According to r2SCAN, Au4Ag (space group R-3m) (remark: doubtful: it includes the strain energy of another functional's geometry) has an E_f of -0.03 eV/atom.
According to PBEsol, KAlHf2O6 (space group P4/mmm, tetragonal) has an E_f of -2.55 eV/atom.
At the PBE level, Fe6PtNi5 (space group P4/mmm, tetragonal) shows an E_f of -0.07 eV/atom.
According to PET-OMat-S (machine-learned potential), ZnAl6SiN8 (space group Pm, monoclinic) has an E_f of -1.29 eV/atom.
According to r2SCAN, monoclinic Ni4B3 (remark: doubtful: it includes the strain energy of another functional's geometry) has an E_f of -0.28 eV/atom. When Ni4B3 (orthorhombic, Pnma) is measured, the formation enthalpy is -179.1 kJ/mol (298 K).
According to LDA, PdAs6H12O4 (space group C2/m, monoclinic) (remark: doubtful: it includes the strain energy of another functional's geometry) has an E_f of -0.32 eV/atom.
According to PBE, LaRu2Si2 (space group I4/mmm, tetragonal) has an E_f of -0.87 eV/atom.
At the LAK level, In2GaTe3 (space group Immm, orthorhombic) (remark: doubtful: it includes the strain energy of another functional's geometry) shows an E_f of -0.25 eV/atom.